Formula  Space group  System  Functional  Remark  ²⁷Al Fermi contact coupling A_iso [MHz]  Axial part b of the aluminum-27 hyperfine interaction (A∥ = A_iso + 2b) [MHz]
wurtzite aluminum nitride  -  boron–oxygen complex (BAl–ON), charge 0, spin 1/2, about Cs symmetry, nucleus: Al with 4 N at 1.88 to 1.94 Å, 3.25 Å from the atom with the most spin  HSE06 hybrid DFT  the isotropic part lacks core polarization  74.7  3.30
alpha-Al2O3  R-3c  Ge on Al's site next to Zr on Al's site, charge +1, spin 1/2, about C3 symmetry, nucleus: Al with 6 O at 1.82 to 2.03 Å, 3.76 Å from the atom with the most spin, mean of 3 alike  r2SCAN on HSE06 geometries  this charge is never the stable one; the isotropic part lacks core polarization  8.14  0.93